Formula  System  Functional  Remark  Result
F-substituted a-HfO$_2$ that started with 6.7 OH per nm², with 6.7 F per nm² replacing OH  recoil ejection of HfF from the surface, kick along the outward normal to the group HfF as a whole, which has 2 Hf-O and 3 Hf-F bonds to the surface and whose Hf lies 1.90 Å below the highest atom, 1.19 nm² cell at 0 K, one trajectory after a recoil of 16.91 eV, the departing fragment being the kicked atoms with any ligands that hung on them, less any that have broken away  r2SCAN molecular dynamics  a learned potential made the glass  out-of-plane kinetic energy of the departing fragment at 173.86 fs 1.53 eV; out-of-plane kinetic energy of the departing fragment at 222.71 fs 0.88 eV
rearranged form of amorphous Si3N4 with NH2 and NH  recoil ejection of Si(NH2) from the surface, kick along the outward normal to the group Si(NH2) as a whole, which has 3 Si-N bonds to the surface and whose Si lies 2.25 Å below the highest atom, 1.16 nm² cell at 0 K, one trajectory after a recoil of 15.18 eV, the departing fragment being the kicked atoms with any ligands that hung on them, less any that have broken away  r2SCAN molecular dynamics  a learned potential made the glass  out-of-plane kinetic energy of the departing fragment at 132.42 fs 0.25 eV; out-of-plane kinetic energy of the departing fragment at 186.79 fs 0.32 eV